formula	space group	system	functional	remark	result	lab value
AgF2	Pbcn, orthorhombic	-	r²SCAN	-	unit-cell edge length a 5.542 Å; cell length b 10.48 Å; c lattice constant 5.709 Å; crystallographic density Dx 5.843 g cm⁻³; mean distance to the closest neighbouring atom 2.088 Å; shortest interatomic distance 2.062 Å	AgF2 (orthorhombic, Pbca): density = 5.942 g/cm³
BaPdS2	Cmcm	Se substituting for S, 1 in 16	r²SCAN	-	unit-cell edge length a 6.845 Å; cell length b 10.73 Å; c lattice constant 5.664 Å; average distance from the dopant site to its 2 nearest neighbors 2.487 Å; change in cell volume per atom 0.706 %	-
AlCu4La2Sn3	C222, orthorhombic	zinc-for-tin substitution (4-fold site), 1 out of 9	r²SCAN	-	unit-cell edge length a 6.233 Å; cell length b 6.226 Å; c lattice constant 10.52 Å; average distance from the dopant site to its 4 nearest neighbors 2.481 Å; change in cell volume per atom -1.196 %	-
VCr2Mn3	P4/mmm	-	r²SCAN	doubtful: the cells may be in different spin or electronic states, so their differences needn't come from the stated change	unit-cell edge length a 2.812 Å; c lattice constant 8.442 Å; crystallographic density Dx 7.955 g cm⁻³; mean distance to the closest neighbouring atom 2.431 Å; Cr–neighbour distance averaged over the 8 closest atoms 2.426 Å	-
RhNiCu6	P4/mmm	-	r²SCAN	-	unit-cell edge length a 3.593 Å; c lattice constant 7.215 Å	-
CN3Nb3W	P3m1, trigonal	oxygen-for-nitrogen substitution (site 1 of 3), 1 out of 12	r²SCAN	-	unit-cell edge length a 2.942 Å; c lattice constant 11.51 Å; average distance from the dopant site to its 6 nearest neighbors 2.255 Å; change in cell volume per atom 0.074 %	-
1T-NbSe2	-	zirconium-for-niobium substitution, x_Zr = 25%	r2SCAN+rVV10	-	unit-cell edge length a 3.561 Å; c lattice constant 6.229 Å; average distance from the dopant site to its 6 nearest neighbors 2.663 Å; change in cell volume per atom 3.509 %	-
O8Pd3Zn2	C2/m, monoclinic	-	r²SCAN	-	unit-cell edge length a 9.689 Å; cell length b 5.918 Å; c lattice constant 5.196 Å	-
Ir8Y3Zr	Cm, monoclinic	hafnium-for-yttrium substitution (next to 12 Ir, 1 Y and 3 Zr), 1 out of 9	PBEsol	-	unit-cell edge length a 9.113 Å; cell length b 5.261 Å; c lattice constant 9.121 Å; average distance from the dopant site to its 16 nearest neighbors 3.075 Å; change in cell volume per atom -0.488 %	-
Sn2GeSe6	C2/m	-	r2SCAN+D3(BJ)	-	unit-cell edge length a 14.01 Å; cell length b 3.751 Å; c lattice constant 9.003 Å; crystallographic density Dx 5.728 g cm⁻³; mean distance to the closest neighbouring atom 2.631 Å; cell angle beta (conventional cell) 106.2 deg	-
Ba5InPt2	Fmmm, orthorhombic	-	r²SCAN	-	unit-cell edge length a 12.20 Å; cell length b 12.23 Å; c lattice constant 16.13 Å	-
AgAlHfPd	F-43m, cubic	-	r²SCAN	-	unit-cell edge length a 6.467 Å; crystallographic density Dx 10.31 g cm⁻³; mean distance to the closest neighbouring atom 2.800 Å; shortest interatomic distance 2.800 Å	-